Simulation summary

Formula  System  Functional  Remark  Result
B3-type ZnO:Ce with cation-site occupancies of 4.17% Ce and 4.17% compensating vacancies  zero external stress, random alloy modelled by one Zn<sub>44</sub>Ce<sub>2</sub>O<sub>48</sub> SQS  HSE06 on r2SCAN+rVV10 geometries  not checked against measurements  valence band edge relative to the wurtzite VBM, with levels aligned at the anions -0.01 eV; E<sub>CBM</sub> − E<sub>CBM</sub>(wurtzite), aligned at the anions -0.12 eV
the reaction SiH2CH3* → SiHCH3* + H* on Si/Ti-terminated C54-TiSi2(131) (axes a < b < c)  -  RPBE//rev-vdW-DF2  -  activation barrier relative to the adsorbed reactant 0.35 eV
reaction Al(Me-amd)(CH3)2* → Al(Me-amd)(CH3)* + CH3* on Al-terminated θ-CuAl2(001)  Me-amd: N,N'-dimethylacetamidinate  optB88-vdW//rev-vdW-DF2  the same calculation in rev-vdW-DF2 missed its lab check; the barrier may be far too high, as the top wasn't joined to the reactant; no saddle, as the path falls straight to the products  maximum energy along the proposed reaction path, relative to the adsorbed reactant 0.73 eV; highest energy on the proposed pathway, relative to the vapour-phase reactant -1.19 eV
aniline adsorbed on bare β-Si3N4(10-10)  coverage 0.76 per nm², reacted: split into C6H6N (on Si) and H (on N), 1 N-H bond opened  HSE06-D3//r2SCAN+rVV10  not checked against measurements; other products may be lower  reactive chemisorption energy, gas-phase reference (negative = exothermic) -4.67 eV
Sb-doped InAs (F-43m, 6.25% of As sites substituted, 1.1×10²¹ cm⁻³)  periodically repeated neutral impurities, r2SCAN+rVV10 lattice of the pure host  DFT (r2SCAN)  not checked against measurements  ⟨Δa/a⟩ expected on full cell relaxation 0.450 %; dopant-induced linear strain normalized to dopant density 4.05 Å³; calculated ΔE<sub>g</sub> from dopant-induced strain only -0.074 eV
a Se vacancy with added 2 H near the interface of amorphous Al2O3 on monolayer WSe2  1.6 Å into the monolayer WSe2 from interface 1  TASK  one site in one model; one charge is only metastable; includes a wider rearrangement of the stack; the same calculation in HSE06 missed its lab check  (-2/-3) charge transition level above the VBM of monolayer WSe<sub>2</sub> 2.12 eV
adlayer of hfac on Ir(100)  1.86 nm² cell, hfac: hexafluoroacetylacetonate  r2SCAN+rVV10//rev-vdW-DF2  not checked against measurements  E<sub>form</sub> per adsorbate (average), coverage 0.5 nm⁻², gas-phase references H<sub>2</sub>O, CH<sub>4</sub>, HF and H<sub>2</sub> 8.08 eV; E<sub>form</sub> per adsorbate (average), coverage 1.1 nm⁻², gas-phase references H<sub>2</sub>O, CH<sub>4</sub>, HF and H<sub>2</sub> 8.04 eV; E<sub>form</sub> per adsorbate (average), coverage 1.6 nm⁻², gas-phase references H<sub>2</sub>O, CH<sub>4</sub>, HF and H<sub>2</sub> 8.01 eV; E<sub>form</sub> per adsorbate (average), coverage 2.1 nm⁻², gas-phase references H<sub>2</sub>O, CH<sub>4</sub>, HF and H<sub>2</sub> 8.22 eV; E<sub>form</sub> per adsorbate (average), coverage 2.7 nm⁻², gas-phase references H<sub>2</sub>O, CH<sub>4</sub>, HF and H<sub>2</sub> 8.68 eV
near-interface Si vacancy in Si<sub>4</sub>O<sub>5</sub>N<sub>2</sub>/Si(001)  site bonded to 1 O + 3 Si, 1.0 Å into Si from interface 1  TASK  one site in one model; one charge is only metastable; its rebonding leaves an atom further out short of a bond; the same calculation in HSE06 missed its lab check  (+2/+1) charge transition level above the Si VBM -0.50 eV
H_O (one H on an O site) in amorphous In-Hf-Zn oxide with In:Hf:Zn = 3:1:2  averaged over sites  hybrid DFT (HSE06)  a learned potential made the glass; not checked against measurements; the RPA puts such levels lower in energy; some of its traps are shallow in r2SCAN, and may ionise in a larger cell; at some sites another trap is over 1 eV lower  E<sub>CBM</sub> - E(1−/1+) -0.43 eV; energy separation E<sub>C</sub> − E<sub>T</sub> for the +1/-1 transition, each charge state having made any downhill hop -0.56 eV
polar orthorhombic (Pca21) HfO2 with K on 6.25% of the cation sites and compensating vacancies on 4.69% of the O sites  stress-free, one quasi-random Hf30K2O61 cell  r2SCAN+rVV10  the polar phase is strongly distorted  volume per cation site 33.44 Å³; average anion off-centering along the polar direction, relative to the fluorite sites 0.167 angstrom
a-InGaO (In:Ga = 1:1)  Ga atom (bonded to 6 O; 3.74 Å from the defect) at an O vacancy with one H 3.2 Å away (charge -1; as H on metal; the missing O was bonded to 3 In and 1 Ga; the metals nearest to the vacant site are Ga at 1.7 Å, In at 1.8 Å, In at 2.5 Å, Ga at 3.6 Å and Ga at 3.7 Å)  DFT (r2SCAN)  such values missed their lab check; a learned potential made the glass; metals trap two of the electrons, and in HSE06 such forms are almost never as stable as charge +1  ⁷¹Ga NMR quadrupolar coupling parameter C_Q -14.6 MHz; quadrupolar asymmetry parameter η<sub>Q</sub> 0.46
EtOH adsorbed on fluorinated anatase TiO2(001), with 4.7 terminal F per nm²  coverage 0.78 × 10¹⁴ cm⁻², molecular state  RPBE-D3//r2SCAN+rVV10  not checked against measurements; the real surface's reconstruction is left out  adsorption energy, defined as E(adsorbate/surface) − E(surface) − E(free adsorbate) -0.91 eV